DFT results

formula, symmetry, functional, result
monoclinic NaCaY₂Mn₂Zr₂O₁₂, No. 9, DFT-HSE06, calculated Eg 1.5 eV
orthorhombic Cu₃ScO₃, No. 20, r2SCAN+rVV10, E_f -1.7 eV atom⁻¹